- Ni2ZnAl intermetallic in Fm-3m: r2SCAN, from the Fermi surface average unscreened plasma frequency 7.16 eV